Computed values

According to DD-PBE0 on HSE06 geometries, hydrogen in an interstitial position complexed with a titanium-on-hafnium substitution in HfO2 (Pca21, #29) (charge -3, spin 1, about C1 symmetry, nucleus: O with 3 Hf at 2.04 to 2.32 Å, 1 H at 2.15 Å and 1 Ti at 2.25 Å, 2.25 Å from the atom with the most spin) (remark: the electron may be partly the host's own) has a ¹⁷O A_iso of 1.84 MHz, a ¹⁷O anisotropic HFCC A_aniso (A∥ = A_iso + 2A_aniso) of -0.55 MHz, a C_Q(¹⁷O) of 0.51 MHz and an integrated spin magnetization in the atom's Voronoi volume of 0.029 electrons.
According to PBEsol on HSE06 geometries, an oxygen interstitial complexed with a hafnium-on-aluminum substitution in α-Al2O3 (charge +2, spin 1/2, about C1 symmetry, nucleus: O with 4 Al at 1.89 to 1.95 Å, 2.27 Å from the atom with the most spin) has a ¹⁷O A_iso of -5.91 MHz, a ¹⁷O anisotropic HFCC A_aniso (A∥ = A_iso + 2A_aniso) of -10.1 MHz, a C_Q(¹⁷O) of -2.27 MHz and an integrated spin magnetization in the atom's Voronoi volume of 0.059 electrons.
According to PBEsol on HSE06 geometries, hydrogen in an interstitial position complexed with a silicon-on-zirconium substitution in monoclinic ZrO2 (P21/c, #14) (charge 0, spin 1/2, about C1 symmetry, nucleus: O with 1 Si at 1.66 Å and 2 Zr at 2.15 to 2.20 Å, 1.66 Å from the atom with the most spin) (remark: this charge is never the stable one) has a ¹⁷O A_iso of -50.2 MHz, a ¹⁷O anisotropic HFCC A_aniso (A∥ = A_iso + 2A_aniso) of -12.7 MHz, a C_Q(¹⁷O) of -2.60 MHz and an integrated spin magnetization in the atom's Voronoi volume of 0.077 electrons.
At the DD-PBE0 on HSE06 geometries level, an yttrium-on-zirconium substitution complexed with an yttrium-on-zirconium substitution in zircon (ZrSiO4) (charge -1, spin 1/2, about Cs symmetry, nucleus: O with 1 Si at 1.60 Å and 2 Zr at 2.15 to 2.30 Å, 2.65 Å from the atom with the most spin, mean of 2 alike) shows a ¹⁷O A_iso of -2.71 MHz, a ¹⁷O anisotropic HFCC A_aniso (A∥ = A_iso + 2A_aniso) of -8.44 MHz and an integrated spin magnetization in the atom's Voronoi volume of 0.046 electrons.
According to r²SCAN on HSE06 geometries, a tungsten-on-hafnium substitution complexed with a fluorine-on-oxygen substitution in ordered Hf0.5Zr0.5O2 (Pc, #7) (polar orthorhombic phase, Hf and Zr in alternate (001) planes, charge -1, spin 1, on the O site with 2 Hf and 1 Zr at a mean 2.11 Å, about C1 symmetry, nucleus: O with 2 Zr at 2.13 to 2.25 Å, 1 W at 2.15 Å and 1 Hf at 2.21 Å, 2.15 Å from the atom with the most spin) (remark: in a test radical the isotropic part was over 25% off the all-electron value) has a ¹⁷O A_iso of -7.25 MHz and a ¹⁷O anisotropic HFCC A_aniso (A∥ = A_iso + 2A_aniso) of 2.31 MHz.
At the hybrid DFT (HSE06) level, interstitial Ir in α-quartz SiO2 (P3221) (charge 0, spin 1/2, about C1 symmetry, nucleus: O with 2 Si at 1.63 to 2.03 Å and 1 Ir at 1.97 Å, 1.97 Å from the atom with the most spin) shows a ¹⁷O A_iso of -5.19 MHz, a ¹⁷O anisotropic HFCC A_aniso (A∥ = A_iso + 2A_aniso) of -6.42 MHz, an integrated spin magnetization in the atom's Voronoi volume of 0.035 electrons, a spin-up minus spin-down s occupation in the atom's PAW sphere of 0.001 electrons and an atomic p spin population ρ_p (PAW sphere) of 0.015 electrons.
At the r²SCAN on HSE06 geometries level, a sodium-on-magnesium substitution complexed with a nitrogen-on-oxygen substitution in B1 MgO (charge +3, spin 1/2, about C1 symmetry, nucleus: O with 1 N at 1.37 Å and 6 Mg at 2.18 to 2.47 Å, 1.37 Å from the atom with the most spin) (remark: in a test radical the isotropic part was over 25% off the all-electron value) shows a ¹⁷O A_iso of -22.9 MHz and a ¹⁷O anisotropic HFCC A_aniso (A∥ = A_iso + 2A_aniso) of -27.1 MHz.